DFT results

| formula | space group | case | theory | remark | result |
|---|---|---|---|---|---|
| Si(100) 2×1 with both atoms of every dimer bearing one H | - | etch step (*Si)Si(OH)3 + H2O(g) → *SiH + Si(OH)4(g) (H2O breaking the last Si-Si back bond; once the site has reacted with 2 H2O), 1.18 nm² supercell | r2SCAN+rVV10 | - | ΔZPE of activation from the adsorbed state 0.01 eV; ΔZPE of the transition state relative to the separated reactants 0.11 eV; zero-point vibrational energy correction to the adsorption energy before reaction 0.1 eV; ΔZPE of reaction (separated reactants → separated products) -0.01 eV |
| Al3Li | Pm-3m | Li vacancy | r2SCAN + defect scattering theory | not checked against measurements | specific residual resistivity (dilute limit) 0.288 μΩ cm per at.% |
| vacant O site in amorphous In–Ga–Zn oxide (In:Ga:Zn = 5:1:6) | - | - | DD-PBE0 | a learned potential made the glass; not checked against measurements; only 10 of 28 sites gave a value; in r2SCAN it would probably ionise first at most sites; a larger cell would probably lower r2SCAN's barrier at most sites | standard deviation across sites of the minimum activation energy for a single vacancy jump, in the 0 charge state 0.79 eV |
| Ru(0001), with a quarter layer of O in hcp hollows (2×2) | - | C atom (bonded to H, C and S, and to Ru of the surface) of intact adsorbed thiophene, coverage 0.99 per nm² | PBEsol ΔSCF on r2SCAN+rVV10 geometries | its lab check passed, but had no case like this; partly dissociated, with a bond stretched by over 18%; a bond of the surface opens | BE(C 1s) relative to the Fermi edge with single-line experimental calibration 284.20 eV |
| NiSi<sub>2</sub> film grown by thermal ALD from successive Ni(PF<sub>3</sub>)<sub>4</sub>, SiHCl<sub>3</sub> and H<sub>2</sub> exposures, in that order, on Si-terminated NiSi<sub>2</sub>(111) | - | doses: 10 Pa for 2 s then 100 Pa for 10 s then 100 Pa for 10 s, with 5 s purges | a mean-field microkinetic model on r2SCAN+rVV10//rev-vdW-DF2 (worse than guessing on published processes) | this model missed its lab check; saturation is unsure, as dense layers rebuild the surface; no growth of NiSi2; that may be false, as this functional puts deposition too far uphill | net Ni deposition per ALD cycle at 100 °C 0.00 atoms/nm²; net Si deposition per ALD cycle at 100 °C 0.00 atoms/nm²; net Ni deposition per ALD cycle at 200 °C 0.00 atoms/nm²; net Si deposition per ALD cycle at 200 °C 0.00 atoms/nm²; net Ni deposition per ALD cycle at 300 °C 0.00 atoms/nm²; net Si deposition per ALD cycle at 300 °C 0.00 atoms/nm² |
| reaction Ir(Me-amd)(CO)2* → Ir(Me-amd)(CO)* + CO* on Si-terminated IrSi(011) (axes b < a < c) | - | Me-amd: N,N'-dimethylacetamidinate | harmonic transition-state theory on r2SCAN+rVV10//rev-vdW-DF2 | the same calculation in rev-vdW-DF2 missed its lab check on barriers | log10 of the rate constant of the forward reaction in s⁻¹ at 200 °C 5.1; log10 of the rate constant of the forward reaction in s⁻¹ at 300 °C 6.6; log10 of the rate constant of the forward reaction in s⁻¹ at 400 °C 7.7; log10 of the backward rate constant in site⁻¹ s⁻¹ at 300 °C and unit coverages 3.3; log₁₀ of the surface reaction probability per collision from the gas phase at 300 °C 0.0 |
| SOCl2 adsorbed on amorphous HfO2 with 6.7 OH per nm² | - | coverage 0.84 per nm², intact | r2SCAN+rVV10 | one small patch, and a learned potential made the glass; at best metastable, as a reacted form is lower in r2SCAN+rVV10 | shortest bond length between an O atom of the adsorbate and an Hf atom of the surface 2.62 angstrom; d<sub>min</sub>(H···Cl) for O-H···Cl hydrogen bonds donated by the surface 2.39 angstrom; largest change in S-Cl bond length on adsorption 0.064 angstrom; largest change in S-O bond length on adsorption 0.012 angstrom |
| CH<sub>3</sub>NH(ads) → CH<sub>3</sub>(ads) + NH(ads) on mixed-terminated (Al/Ir) IrAl(110) | - | - | RPBE//rev-vdW-DF2 | a lower path, on which other bonds change too, may exist | activation energy (E<sub>a</sub>) relative to the adsorbed reactant state 2.11 eV |
| stack of MoSe2, WSe2 and WSe2 (bottom to top) in AbA BcB AbA stacking | - | stacking sequence read from the bottom up, capital letters denote anions, lattice-matched by strain | DFT (LDA) | not checked against measurements | separation of the closest atomic planes of layers 1 and 2 (numbered bottom to top) 3.065 angstrom; separation of the closest atomic planes of layers 2 and 3 (numbered bottom to top) 3.082 angstrom |
| F_O in amorphous In-Ga-Zn-O (In:Ga:Zn = 2:2:1) | - | - | DFT-r2SCAN | a learned potential made the glass; not checked against measurements; some sites trap no further electrons; some of its traps are shallow in r2SCAN, and may ionise in a larger cell | standard deviation of the (+1/-1) charge transition level over sites 0.25 eV |
| an isolated pair of neutral Al and Ni atoms | - | lowest electronic state found, spin-unrestricted | scalar-relativistic r2SCAN | - | excess of α over β electrons at an interatomic distance of 2 Å 1 |
| wurtzite-structure GaN with an overall cation-site Sc fraction of 16.7% and the dopants filling adjacent cation layers along c in turn | - | zero stress, Ga<sub>40</sub>Sc<sub>8</sub>N<sub>48</sub> supercell, homogeneous polarization switching via the layered hexagonal phase | HSE06 on r2SCAN+rVV10 geometries | - | calculated E<sub>g</sub> (at the transition state) 2.50 eV |
| amorphous indium gallium zinc oxide with an atomic ratio of In:Ga:Zn = 1:3:2 | - | O atom (bonded to 1 In, 1 Ga and 1 Zn; 3.12 Å from the defect) at an O vacancy (charge 0; the missing O was bonded to 1 In, 1 Ga and 1 Zn; nearest metals Zn at 1.5 Å, Ga at 1.6 Å, In at 2.5 Å, Ga at 3.1 Å and Ga at 3.1 Å) | DFT-r2SCAN | such values missed their lab check; a learned potential made the glass | ¹⁷O quadrupole coupling C_Q (eQV_zz/h) 4.77 MHz; EFG asymmetry parameter η 0.60 |
| the gas-phase oxidative addition Rh(MeCp) + Si2H6 → Rh(MeCp)(SiH3)2 | - | - | ωB97M-V//ωB97X-D3(BJ) | this method missed its lab check on transition metals' reaction enthalpies | enthalpy of reaction at 298 K -215.6 kJ mol⁻¹; ΔG<sub>rxn</sub> (100 °C, 1 bar) -148.4 kJ mol⁻¹; ΔG<sub>rxn</sub> (200 °C, 1 bar) -129.9 kJ mol⁻¹; ΔG<sub>rxn</sub> (300 °C, 1 bar) -111.4 kJ mol⁻¹; ΔG<sub>rxn</sub> (400 °C, 1 bar) -93.0 kJ mol⁻¹ |
| gas-phase ion-pair formation e⁻ + CuCp(NH3) → Cu(NH3)⁺ + Cp⁻ + e⁻ | - | - | B2GP-PLYP-D3(BJ)//ωB97X-D3(BJ) | not checked against measurements | thermochemical threshold E<sub>th</sub>(0 K) 7.28 eV |
| gaseous Al(iPr)2 | - | name: diisopropylaluminium | binary-encounter-Bethe (BEB) theory on Hartree-Fock orbitals with an ωB97M-V threshold | not checked against measurements | electron-impact total ionization cross section (TICS) at 8 eV 0.406 Å²; electron-impact total ionization cross section (TICS) at 10 eV 1.00 Å²; electron-impact total ionization cross section (TICS) at 12 eV 1.75 Å²; electron-impact total ionization cross section (TICS) at 15 eV 3.66 Å²; electron-impact total ionization cross section (TICS) at 20 eV 8.18 Å²; electron-impact total ionization cross section (TICS) at 30 eV 14.5 Å² |
| splitting of adsorbed Al(CH<sub>3</sub>CH(CH<sub>2</sub>)CH<sub>3</sub>)F<sub>2</sub> into surface-bound Al(CH<sub>3</sub>CH(CH<sub>2</sub>)CH<sub>3</sub>)F and one fluorine adatom on the Al/Ni-terminated (110) face of NiAl | - | - | harmonic transition-state theory on RPBE//rev-vdW-DF2 | no saddle was found on the path | log10 of the rate constant of the forward reaction in s⁻¹ at 200 °C 7.5; log10 of the rate constant of the forward reaction in s⁻¹ at 300 °C 8.7; log10 of the rate constant of the forward reaction in s⁻¹ at 400 °C 9.6; log10 of the backward rate constant in site⁻¹ s⁻¹ at 300 °C and unit coverages 13.1; log₁₀ of the surface reaction probability per collision from the gas phase at 300 °C -2.2 |
| diamond-cubic Ge | Fd-3m, #227 | argon at an interstitial site (Ar<sub>i</sub>), in the most stable geometry along its diffusion pathway | DFT-HSE06 | the same calculation in r2SCAN missed its lab check | elastic dipole P at charge 0, with P<sub>ij</sub> = P δ<sub>ij</sub> (positive for expansion of the host) 13.1 eV |
| gas-phase reaction Al(NEt2)3 + H2O → Al(NEt2)2(OH) + HNEt2 | - | - | CCSD(T)//PBE0-D3(BJ) | not checked against measurements; the saddle lies below the separated products; the reactants first form a complex; the barrier from the reactants' complex may be much higher | Δ‡H (one step, 298 K, from separated reactants) -56.0 kJ mol⁻¹ |
| gas-phase reaction Ge(NEtMe)2 → Ge(NEtMe) + NEtMe | - | - | a collision-limit estimate on PBE0-D3(BJ) | not checked against measurements | maximum possible log10 k∞ at 200 °C, k∞ in s⁻¹ -9.3; maximum possible log10 k∞ at 300 °C, k∞ in s⁻¹ -4.0; maximum possible log10 k∞ at 400 °C, k∞ in s⁻¹ -0.4 |
| amorphous In-Ga-Zn oxide (In:Ga:Zn = 2:3:1) | - | O atom (bonded to 2 In, 1 Ga and 1 Zn at 1.96 to 2.48 Å), defect-free, quenched sample 2 | LAK on r2SCAN geometries | such values missed their lab check; a learned potential made the glass | ¹⁷O quadrupole coupling C_Q (eQV_zz/h) 3.50 MHz |
| reaction Ti(cyclo[CCHCHCHCHCH])* → Ti* + cyclo[CCHCHCHCHCH]* on Al-terminated γ-TiAl(110) | - | - | r2SCAN+rVV10//rev-vdW-DF2 | this method puts whole depositions too far uphill; the energy of spin polarization is rev-vdW-DF2's; the slab's lower magnetic state isn't used | reaction energy for separately adsorbed reactants and products 1.97 eV |
| uncovered, distorted (100) face of TaN in its cubic phase | - | F atom (bonded to Ta of the surface; one of 2 alike) of reacted CF4 (split into CF2 (on Ta) and 2 × F (on Ta)), surface coverage 0.65 nm⁻² | r2SCAN ΔSCF on r2SCAN+rVV10 geometries | not checked against measurements; the thin slab distorts; the surface is metastable, as it has a lower form; the slab is probably too thin, so it may be 0.4 eV off; other products may be lower | BE(F 1s) + Φ(adsorbate-free surface) − BE(F 1s, F bonded to C in CF<sub>4</sub> gas) -7.82 eV; F 1s BE shift, initial-state part (adsorbate-free surface WF added, reference: F bonded to C in gas-phase CF<sub>4</sub>) -3.75 eV; final-state effect on the F 1s core-electron binding energy shift from F bonded to C in gaseous CF<sub>4</sub>, with energy scales aligned by adding the adsorbate-free surface's work function -4.07 eV |
| gas-phase dissociation Al(iPr)Cl → AlCl + iPr | - | - | CCSD(T)//ωB97X-D3(BJ) | not checked against measurements | ΔE<sub>diss</sub>(0 K) 1.04 eV |
| clean Pt(111) | - | one impact of a neutral 14.3 eV Xe atom, projectile launched 45° from the normal, aimed to miss one top-layer platinum atom by 0.94 Å and another by 1.90 Å, 0 K substrate, taken when the projectile feels the strongest force | PBEsol on r2SCAN geometries | not checked against measurements; one trajectory, not a mean | potential energy with respect to the substrate at rest and the projectile at infinite separation 4.35 eV |
| Ga-Zn-O in the amorphous phase (Ga:Zn at. ratio 2:1) | - | Zn atom (neighbours O at 1.94, 1.95 and 2.00 Å; nearest metal Ga at 2.94 Å; 2.58 Å from the defect) at an O vacancy (charge +1; the missing O was bonded to 2 Ga and 2 Zn; nearest metals Ga at 2.2 Å, Ga at 2.3 Å, Zn at 2.4 Å, Zn at 2.6 Å and Ga at 3.5 Å) | DFT-r2SCAN | a learned potential made the glass; this form is never the stable one in HSE06 | l = 0 component of the spin population in the atom's PAW augmentation sphere 0.018 electrons; p-orbital spin population in the atom's PAW sphere 0.022 electrons; spin-up minus spin-down d occupation in the atom's PAW sphere 0.014 electrons |
| Ir | Fm-3m | jump of one solute Mg atom into a neighboring Ir vacancy, 2.72 Å jump with fractional vector 0, 0.5, 0.5 | DFT-r2SCAN | not checked against measurements | saddle-point energy relative to the initial state 0.69 eV |
| CH<sub>3</sub>NC(CH<sub>3</sub>)NCH* + O* → CH<sub>3</sub>NC(CH<sub>3</sub>)NC* + OH* step on the (111) surface of Ni | - | - | rev-vdW-DF2 | this method missed its lab check | transition-state energy relative to the separately adsorbed reactants 1.38 eV |
| Al<sub>0.25</sub>Ga<sub>0.75</sub>N capped with Si<sub>3</sub>N<sub>4</sub> on its polar surfaces | - | N atom (bonded to 3 Ga at 1.86 to 1.88 Å; 4.0 Å from the defect's centre; 0.8 Å into the Al0.25Ga0.75N from the interface at the N face (000-1) of Al0.25Ga0.75N) at a Si dangling bond (backed by three N) (charge -1; 1.0 Å into the amorphous Si3N4 from the interface at the N face (000-1) of Al0.25Ga0.75N) in a stack | PBEsol ΔSCF on HSE06 geometries | atoms' shifts narrowly missed their lab check; one small model of the interface | E<sub>B</sub>(N 1s) − ⟨E<sub>B</sub>⟩(N 1s inside defect-free Al<sub>0.25</sub>Ga<sub>0.75</sub>N) -1.04 eV; ΔE<sub>init</sub>(N 1s) relative to the mean binding energy inside defect-free Al<sub>0.25</sub>Ga<sub>0.75</sub>N -0.89 eV; ΔE<sub>B</sub>(N 1s), final-state component, referred to the average line inside the Al<sub>0.25</sub>Ga<sub>0.75</sub>N in the defect-free structure -0.15 eV |
| gaseous CrOCl | - | name: chlorooxochromium | ωB97M-V//ωB97X-D3(BJ) | not checked against measurements; a ground state's spin is unsure | IE_ad 9.29 eV |
| N on O's site in amorphous InGaZnO4 (cooled at 270 K/ps) | - | at an O site originally bonded to Ga at 1.83 Å, Ga at 1.99 Å, In at 2.21 Å, In at 2.45 Å | DFT-r2SCAN | a learned potential made the glass; not checked against measurements, and a related check on crystals missed; a single hole may be bound too weakly; one site in one model; may include the glass's own relaxation | donor ionization energy (+/0) 0.91 eV; (0/−) acceptor level below the conduction band 0.89 eV; (+/0) donor level above the valence band 0.27 eV; acceptor ionization energy (0/−) 0.29 eV |
| In-Zn-O in the amorphous phase (In:Zn at. ratio 1:3) | - | O atom (bonded to 1 In and 3 Zn; 3.85 Å from the defect) at interstitial H (charge -1; as a hydroxyl; nearest metals Zn at 2.2 Å, Zn at 2.3 Å, In at 2.5 Å, In at 2.6 Å and In at 2.6 Å) | HSE06 on r2SCAN geometries | such values missed their lab check; a learned potential made the glass; it may ionize in a larger cell; metals trap two of the electrons, and in HSE06 such forms are almost never as stable as charge +1; includes a lasting rearrangement of the glass | ¹⁷O quadrupole coupling C_Q (eQV_zz/h) 2.16 MHz |